DFT results

With TASK, we obtain for an N vacancy near the interface of Si3N4 on the polar faces of GaN (0.8 Å into the GaN from interface 2, the N face, (000-1), of GaN against Si3N4, at a site bonded to 3 Ga + 1 Si) (remark: one site in one model; not converged with the cell's size; the same calculation in HSE06 missed its lab check) a Fermi level position above the GaN VBM where the stable charge state changes between +1 and -1 of 2.08 eV, a Fermi level position above the GaN VBM where the stable charge state changes between -1 and -2 of 2.81 eV and a Fermi level position above the GaN VBM where the stable charge state changes between -2 and -3 of 2.98 eV.
Calculations on V_O + N near the SiO2/GaN(1-100) interface (0.7 angstroms inside the SiO2 (amorphous) from interface 1) with HISS (remark: one site in one model; the defect moves or rebonds away from this site; includes a wider rearrangement of the stack; the same calculation in HSE06 missed its lab check) yield a Fermi level position above the GaN VBM where the stable charge state changes between +2 and +1 of 0.49 eV and a Fermi level position above the GaN VBM where the stable charge state changes between +1 and 0 of 0.33 eV.